crystal & case & method & remark & minimum B-Ir distance from the solute [Å] & q$_{Bader}$ of the B solute [e] & V$_{Voronoi}$ of the B solute [Å3] \\
\hline
B at the coincidence boundary between Ir (111) and hexagonal wurtzite AlN (000$\bar{1}$) terminated by N & site of lowest segregation energy, one solute atom per 0.77 nm², near-coincidence match of 4:3 surface cells, in-plane rotation 30°, misfit accommodated by straining AlN 1% and 1% & r2SCAN & an idealized interface, with no sites tried inside the AlN & 2.04 & 0.56 & 12.3 \\